Relaxed structures from a DFT study of Ga on Al's site next to interstitial H in AlN (P63mc)

They can include metastable forms, forms that only their symmetry keeps from distorting, and reference structures, such as a clean host or a free molecule. Many lattices were held, and may come from another functional. Learned potentials proposed many of the starting structures, and made any amorphous part.

A supercell with the defect (79 Al, 1 Ga, 1 H and 80 N atoms, net moment 1 μB), relaxed in HSE06:
161
Lattice="-12.4285 0 0 6.2142 -5.3817 9.9579 -1.5536 13.4542 0" pbc="T T T"
Al -12.433 1.81 0.013
Al -9.305 1.81 0.007
Al -6.214 1.794 -0.001
Al -3.12 1.802 0.006
Al -1.556 4.488 -0.001
Al -1.558 9.844 0.007
Ga -12.42 12.553 0.021
Al -9.312 12.558 0
Al -6.214 12.558 -0.001
Al -3.122 12.553 0.013
N -7.769 -0.897 1.9
N -4.659 -0.896 1.899
N -1.554 -0.899 1.908
N -9.319 1.796 1.906
N -6.215 1.793 1.9
N -3.109 1.795 1.905
N 0.001 1.795 1.909
N -10.875 4.483 1.898
N -7.767 4.484 1.898
N -4.661 4.483 1.898
N -1.553 4.485 1.9
N -9.321 7.174 1.898
N -6.213 7.176 1.897
N -3.107 7.175 1.898
N 0 7.176 1.898
N -10.875 9.867 1.899
N -7.768 9.868 1.897
N -4.659 9.867 1.898
N -1.553 9.863 1.906
N -10.873 -0.898 1.967
Al -10.873 0.906 2.506
Al -7.767 0.897 2.493
Al -4.662 0.897 2.491
Al -1.554 0.897 2.493
Al -9.32 3.591 2.491
Al -6.215 3.587 2.488
Al -3.107 3.589 2.49
Al 0 3.591 2.493
Al -10.877 6.278 2.484
Al -7.767 6.278 2.484
Al -4.66 6.277 2.484
Al -1.553 6.279 2.487
Al -9.321 8.969 2.484
Al -6.213 8.97 2.484
Al -3.109 8.968 2.491
Al 0.002 8.969 2.493
Al -10.866 11.655 2.507
Al -7.767 11.663 2.485
Al -4.663 11.659 2.493
Al -1.56 11.654 2.506
N -9.317 -1.797 4.403
N -6.214 -1.787 4.382
N -3.109 -1.793 4.391
N -0.003 -1.797 4.402
N -7.768 0.899 4.392
N -4.661 0.899 4.391
N -1.554 0.896 4.393
N 1.554 0.901 4.402
N -9.322 3.59 4.39
N -6.215 3.588 4.387
N -3.106 3.588 4.389
N -0.001 3.588 4.392
N -7.768 6.279 4.382
N -4.656 6.276 4.381
N -1.553 6.279 4.387
N 1.549 6.276 4.381
N -9.322 8.97 4.381
N -6.214 8.971 4.382
N -3.108 8.97 4.389
N 0.001 8.97 4.392
Al -7.765 -0.895 4.983
Al -4.662 -0.895 4.979
Al -1.556 -0.898 4.984
Al 1.554 -0.898 4.981
Al -9.32 1.797 4.983
Al -6.214 1.796 4.98
Al -3.107 1.794 4.979
Al -0.002 1.795 4.984
Al -7.767 4.487 4.977
Al -4.66 4.483 4.974
Al -1.554 4.486 4.979
Al 1.553 4.485 4.978
Al -9.326 7.174 4.962
Al -6.21 7.174 4.963
Al -3.106 7.175 4.974
Al 0 7.175 4.977
Al -7.769 9.872 4.962
Al -4.662 9.866 4.979
Al -1.554 9.863 4.984
Al 1.556 9.863 4.985
N -6.217 -3.56 6.851
N -3.109 -3.589 6.877
N 0 -3.59 6.883
N 3.111 -3.591 6.884
N -7.769 -0.891 6.882
N -4.659 -0.893 6.879
N -1.554 -0.898 6.882
N 1.554 -0.899 6.882
N -6.214 1.796 6.88
N -3.106 1.793 6.879
N -0.001 1.793 6.882
N 3.108 1.796 6.882
N -7.768 4.488 6.876
N -4.657 4.478 6.873
N -1.553 4.484 6.879
N 1.551 4.482 6.879
N -9.346 7.165 6.851
N -6.192 7.163 6.856
N -3.101 7.176 6.873
N -0.003 7.175 6.878
Al -6.215 -1.784 7.466
Al -3.109 -1.795 7.467
Al 0 -1.795 7.467
Al 3.109 -1.795 7.467
Al -7.768 0.901 7.469
Al -4.66 0.9 7.467
Al -1.554 0.895 7.469
Al 1.554 0.897 7.467
Al -6.215 3.592 7.465
Al -3.106 3.585 7.466
Al -0.001 3.586 7.468
Al 3.108 3.591 7.467
Al -7.772 6.292 7.455
Al -4.649 6.272 7.454
Al -1.553 6.279 7.467
Al 1.546 6.275 7.464
Al -6.228 8.967 7.456
Al -3.111 8.968 7.466
Al 0.002 8.968 7.468
Al 3.119 8.963 7.463
H -7.766 8.072 8.299
N -4.621 6.255 9.35
N -1.553 -4.485 9.369
N 1.551 -4.484 9.369
N 4.649 -4.477 9.388
N -4.649 -4.433 9.37
N -6.217 -1.787 9.368
N -3.103 -1.786 9.368
N 0 -1.795 9.369
N 3.106 -1.791 9.369
N -4.66 0.898 9.368
N -1.552 0.898 9.368
N 1.552 0.896 9.368
N 4.66 0.899 9.369
N -6.213 3.587 9.368
N -3.103 3.583 9.367
N 0 3.588 9.368
N 3.102 3.582 9.368
N -7.806 6.243 9.37
N -1.549 6.279 9.368
N 1.549 6.279 9.366
Al -4.66 -0.895 9.956
Al -1.551 -0.894 9.956
Al 1.552 -0.897 9.956
Al -6.213 1.793 9.956
Al -3.105 1.791 9.956
Al 0.001 1.795 9.955
Al 3.104 1.791 9.956
Al -4.656 4.475 9.957
Al -1.553 4.485 9.955
Al 1.553 4.484 9.956
